When Ti2Rh4SiGe [Cmmm] is calculated with HISS (remark: doubtful: the cell and its end members may not have kept one structure), the enthalpy of mixing ΔH_mix from the I4/mmm end members TiRh2Si and TiRh2Ge is 1.592 meV per atom.